DFT results

(02-21)-oriented Zr2ZnAl3 surface (R-3m)
functional: r²SCAN
surface energy: 1.84 J/m2

TaNbC (P3m1)
functional: r²SCAN
bulk modulus B: 252 GPa